DFT results

compound; symmetry; method; bandgap calculated with spin–orbit coupling (SOC) [eV]
IrPtCuAl; F-43m; r²SCAN; 0.00
IrPdZnIn; F-43m; r²SCAN; 0.00
BaPt2Bi2; I4/mmm; HSE06; 0.00
Li3La3PbSn2; P-62m; HSE06; 0.00